First-principles data

Q: What does DFT-PBEsol give for rocksalt HfC?
A: The atomic volume is 12.2 Å³ per atom.